Q: What does PBE give for InGa₂As₃ [I4̄m2]?
A: The atomic volume is 25.6 Å³ per atom.